Calculated properties

1. TaW2 (space group I4/mmm): PBEsol density of states N(E) averaged over approximately E_F ± 0.4 eV 0.416 states/eV per atom
2. Ga2Ni5Pt2 (space group C2/m, No. 12), (100) surface plane, thickness t = 10.5 Å: OFR2 density of states N(E) averaged over approximately E_F ± 0.2 eV 1.334 states/eV per atom
3. GaZn3Hf2 (space group Pmm2, No. 25): r2SCAN a-axis lattice constant 3.152 Å, unit cell dimension b 4.264 Å, unit-cell parameter c 7.375 Å
4. Al5NiCo2Ru2 (space group Amm2, No. 38): PBEsol (remark: without LO-TO splitting) maximum zone-center phonon frequency (no LO-TO splitting) 403 cm⁻¹